{"compound": "Ca2AlTiO5", "space_group": "Cc", "method": "r2SCAN+U", "average Bader volume of Ca [Å³]": 11.9, "average Bader volume of Al [Å³]": 3.6, "average Bader volume of Ti [Å³]": 8.0, "average Bader volume of O [Å³]": 15.2}
{"compound": "La5InAl2", "space_group": "#140", "method": "DFT-r2SCAN", "number of 5d electrons per lanthanum atom in filled states": 2.1, "EF-referenced center of mass of the occupied La 5d partial DOS [eV]": -1.15, "number of 4f electrons per lanthanum atom in filled states": 0.1, "EF-referenced center of mass of the occupied La 4f partial DOS [eV]": -0.67, "number of 5s electrons per indium atom in filled states": 1.2, "EF-referenced center of mass of the occupied In 5s partial DOS [eV]": -5.12}
{"compound": "Y3Ru2Ge2", "space_group": "Pbcm", "method": "DFT-r2SCAN", "mean atomic volume [A^3/atom]": 20.6}
{"compound": "Ni2PtIn", "space_group": "#139", "method": "DFT-r2SCAN", "formation energy [eV atom⁻¹]": -0.19}
{"compound": "YBiSn2O7", "space_group": "#74", "method": "DFT-HSE06", "theoretical smallest direct gap [eV]": 4.18, "theoretical SOC-corrected band gap [eV]": 3.67, "theoretical minimum direct band gap with spin-orbit coupling [eV]": 3.67}
{"compound": "YPd3As2", "space_group": "#164", "method": "DFT-r2SCAN", "ωp [eV]": 5.11, "√⟨v_F²⟩ [×10⁵ m/s]": 5.95, "ρ0 × λ [×10⁻¹⁶ Ω m²]": 11.8, "lowest free-carrier plasma energy [eV]": 4.60, "maximum Drude plasma frequency [eV]": 5.35, "resistivity–mean free path product along the best axis [×10⁻¹⁶ Ω m²]": 10.5}
{"compound": "NaNi2AtO6", "space_group": "#146", "method": "DFT-HSE06", "largest magnitude of the magnetisation integrated over one Ni-centred atomic sphere [Bohr magnetons]": 1.70}
{"compound": "PtTi3S8", "space_group": "#166", "method": "r2SCAN+rVV10 shifted to the HSE06 gap", "refractive index for 589 nm light polarised normal to the c axis": 2.60, "n (E ∥ c, λ = 589 nm)": 2.99}
{"compound": "Na2TlFeF6", "space_group": "#146", "method": "DFT-HSE06", "largest magnitude of the magnetisation integrated over one Fe-centred atomic sphere [Bohr magnetons]": 4.11}
{"compound": "SrCa2Ag2", "space_group": "#139", "method": "DFT-r2SCAN", "first-neighbor distance r(Ag–Ag) [Å]": 2.76, "shortest Ca–Ag bond length [Å]": 3.14, "shortest Sr–Ag bond length [Å]": 3.71}
{"compound": "Ta2CSe2", "space_group": "#164", "method": "DFT-HSE06", "theoretical Eg [eV]": 0.00}
{"compound": "TiVO4", "space_group": "Pm", "method": "r2SCAN+U", "number of 3d electrons per titanium atom in filled states": 1.9, "DOS-weighted average of E − E_VBM over occupied Ti 3d states [eV]": -4.71, "number of 3d electrons per vanadium atom in filled states": 2.9, "DOS-weighted average of E − E_VBM over occupied V 3d states [eV]": -3.81, "number of 2p electrons per oxygen atom in filled states": 4.9, "DOS-weighted average of E − E_VBM over occupied O 2p states [eV]": -3.99}
{"compound": "LaMg2AuIn", "space_group": "#107", "method": "DFT-r2SCAN", "Fermi-level DOS including spin-orbit effects [per eV per atom]": 0.77}
{"compound": "MnAsSe4", "space_group": "#12", "method": "r2SCAN+rVV10", "compression modulus [GPa]": 38}
{"compound": "HfRuI6", "space_group": "#162", "method": "DFT-HSE06", "theoretical Eg [eV]": 2.29}
{"compound": "Hf2IrCu", "space_group": "#123", "method": "DFT-r2SCAN", "real part of the relative permittivity at 633 nm": -1.4, "ε″(633 nm)": 19}